r2SCAN with spin–orbit coupling run on Bi4MgO8 (space group P-1) (remark: The undoped crystal's own electrons and holes change the coefficient by 10 μV/K or more up to 10¹⁹ per cm³ at 900 K, and the second set's often at heavier doping and lower temperature too. Those values hang on the gap, and on giving electrons and holes the same relaxation time. r2SCAN usually makes a gap too narrow. HSE06 gives these bands a gap of 1.68 eV) finished: undoped Seebeck coefficient along the best-conducting direction at 600 K = -764 μV K⁻¹, undoped Seebeck coefficient along the best-conducting direction at 900 K = -554 μV K⁻¹, thermopower S at 600 K (undoped, direction of second-highest electrical conductivity) = -434 μV K⁻¹, thermopower S at 900 K (undoped, direction of second-highest electrical conductivity) = -300 μV K⁻¹, zero-doping Seebeck coefficient at 600 K in the third most conductive principal direction = 592 μV K⁻¹, zero-doping Seebeck coefficient at 900 K in the third most conductive principal direction = 441 μV K⁻¹